First-principles data

At the PBEsol level, the band of the bend of OH bonded to Si (mixed with the Si-O stretch of OH bonded to Si; the lower in wavenumber of 2 such; 3 modes per cell) at the reacting site after the step O-H* + HfCl4 → O-HfCl3* + HCl on amorphous SiO2 surface carrying 4.1 × 10¹⁴ OH/cm² (cell area 1.5 nm²) (remark: such values missed their lab check in r2SCAN+rVV10; one small patch, and a learned potential made the glass; the product may have lower forms) shows an intensity-weighted mean harmonic frequency of 877 cm⁻¹.